wurtzite AlN (P6₃mc, No. 186), Mn_Al, charge -1, spin 5/2, about C3v symmetry, nucleus: N with 3 Al at 1.84 to 1.85 Å and 1 Mn at 2.08 Å, 2.08 Å from the atom with the most spin / PBEsol on HSE06 geometries / a_iso(¹⁴N): 0.98 MHz / ¹⁴N anisotropic hyperfine constant b (A∥ = a + 2b): 0.28 MHz / ¹⁴N quadrupole coupling constant e²qQ/h: 0.13 MHz / ∫(ρ↑ − ρ↓) dV over the atom's Voronoi cell: 0.098 electrons